substitutional bismuth on an zirconium site in a-Zr41Si11N48, mean over sites | RPBE on r2SCAN geometries (remark: not checked against measurements; a learned potential made the glass; some hops end in hardly any well; other atoms move most in some hops; sites were chosen for an easy hop of the host's atom) | ΔE‡ for the hop into a neighboring Zr vacancy: 0.76 eV